First-principles data

trigonal zirconium titanium selenide ZrTiSe4 in P-3m1, trigonal by PBE+D3(BJ) -> stiffness matrix element C33 58.27 GPa, stiffness matrix element C44 18.60 GPa, ν_H 0.209
LiAlSi in P4/nmm by r2SCAN -> stiffness matrix element C33 87.82 GPa, stiffness matrix element C44 22.33 GPa, ν_H 0.278, longitudinal wave speed c_L in a polycrystal 6.526 km/s, transverse acoustic velocity v_T in polycrystalline form 3.622 km/s, elastic Debye temperature θ_D 460.2 K